- LiNbO3-type FeInO3 in R3c: r2SCAN with spin-orbit coupling in second variation r2SCAN magnetic anisotropy constant K -0.20 MJ/m³, MCA energy per magnetic site at the r²SCAN level -0.071 meV, orbital contribution μL to the moment of the most magnetic atom in r²SCAN 0.014 μB
- Y2Ni17 in R-3m: r2SCAN with spin-orbit coupling in second variation r2SCAN magnetic anisotropy constant K 0.40 MJ/m³, MCA energy per magnetic site at the r²SCAN level 0.035 meV, orbital contribution μL to the moment of the most magnetic atom in r²SCAN 0.051 μB
- corrugated-layer LiFeO2: r2SCAN with spin-orbit coupling in second variation r2SCAN magnetic anisotropy constant K 0.02 MJ/m³, MCA energy per magnetic site at the r²SCAN level 0.005 meV, orbital contribution μL to the moment of the most magnetic atom in r²SCAN 0.014 μB
- CrWCl6 in R3: r2SCAN with spin-orbit coupling in second variation r2SCAN magnetic anisotropy constant K 2.60 MJ/m³, MCA energy per magnetic site at the r²SCAN level 1.619 meV, orbital contribution μL to the moment of the most magnetic atom in r²SCAN -0.018 μB
- CrWF6 in R3: r2SCAN with spin-orbit coupling in second variation r2SCAN magnetic anisotropy constant K 23.49 MJ/m³, MCA energy per magnetic site at the r²SCAN level 8.255 meV, orbital contribution μL to the moment of the most magnetic atom in r²SCAN -0.031 μB
- KRuF6 in R-3m: r2SCAN with spin-orbit coupling in second variation r2SCAN magnetic anisotropy constant K -0.55 MJ/m³, MCA energy per magnetic site at the r²SCAN level -0.394 meV, orbital contribution μL to the moment of the most magnetic atom in r²SCAN -0.032 μB
- MnReCl6 in P-31m: r2SCAN with spin-orbit coupling in second variation r2SCAN magnetic anisotropy constant K 0.00 MJ/m³, MCA energy per magnetic site at the r²SCAN level 0.002 meV, orbital contribution μL to the moment of the most magnetic atom in r²SCAN 0.008 μB